Computed values

Formula & Case & Functional & Remark & Result \\
\hline
an extra N atom in amorphous Ru37Ta37N26 & mean over cells, without zero-point energy & r2SCAN & not checked against measurements; a learned potential made the glass & energy change per atom on dissolving from N$_{2}$ gas into the most stable site -1.27 eV \\
an extra Cl atom in amorphous W2N & in one cell, at the most stable site, with nearby atoms W 2.37, W 2.46, W 2.60, W 2.69 Å away, without zero-point energy & r2SCAN & not checked against measurements; a most stable site has a host atom moved to another place, and a lower one may have been missed; a learned potential made the glass & energy change per atom on dissolving from Cl$_{2}$ gas into the most stable site 0.47 eV \\
one bromine atom introduced into the amorphous Ta$_{2}$N structure & in one cell, at the most stable site, with nearby atoms Ta 2.64, Ta 2.66, Ta 2.73, Ta 2.77, Ta 2.90, Ta 3.29, Ta 3.29 Å away, without zero-point energy & RPBE on rescaled r2SCAN geometries & not checked against measurements; a site's energy may be too low, if the glass itself settled; a most stable site has a host atom moved to another place, and a lower one may have been missed; a learned potential made the glass & energy change per atom on dissolving from Br$_{2}$ gas into the most stable site 0.34 eV \\
one fluorine atom introduced into the amorphous Hf$_{41}$Si$_{11}$N$_{48}$ structure & one model cell, minimum-energy site, neighbouring Hf (2.10, 2.15 Å) and N (2.67 Å), no ZPE & RPBE on rescaled r2SCAN geometries & not checked against measurements; a learned potential made the glass & energy change per atom on dissolving from F$_{2}$ gas into the most stable site -5.16 eV \\
one chlorine atom introduced into the amorphous Ru$_{37}$Ta$_{37}$N$_{26}$ structure & averaged over supercells, no ZPE correction & RPBE on rescaled r2SCAN geometries & not checked against measurements; a most stable site has a host atom moved to another place, and a lower one may have been missed; a site's energy may be too low, if the glass itself settled; a learned potential made the glass & energy change per atom on dissolving from Cl$_{2}$ gas into the most stable site 0.27 eV \\
one boron atom introduced into the amorphous Ru$_{50}$Ta$_{50}$ structure & in one cell, at the most stable site, with nearby atoms Ru 2.09, Ru 2.12, Ru 2.13, Ta 2.36, Ru 2.44, Ta 2.47, Ta 2.54, Ta 2.81 Å away, without zero-point energy & r2SCAN & not checked against measurements; a learned potential made the glass & ΔE$_{sol}$ per atom at the most stable site, referenced to α-B (rhombohedral) -1.21 eV \\
one chlorine atom introduced into the amorphous Ta$_{4}$N$_{5}$ structure & 1 cell, minimum-energy site, neighbor distances d(Ta) = 2.43, 2.57, 2.72, 3.11 Å, excl. ZPE & PBEsol on rescaled r2SCAN geometries & not checked against measurements; a cell of the glass isn't fully settled; a most stable site has a host atom moved to another place, and a lower one may have been missed; a learned potential made the glass & energy change per atom on dissolving from Cl$_{2}$ gas into the most stable site -1.15 eV \\
one helium atom introduced into the amorphous Ti$_{37}$Al$_{27}$C$_{36}$ structure & in one cell, at the most stable site, with nearby atoms Ti 1.99, C 2.57, C 2.63 Å away, without zero-point energy & PBEsol on rescaled r2SCAN geometries & not checked against measurements; a site's energy may be too low, if the glass itself settled; a cell of the glass isn't fully settled; a most stable site has a host atom moved to another place, and a lower one may have been missed; a learned potential made the glass & dissolution energy at the most stable site per atom, from He gas 1.35 eV \\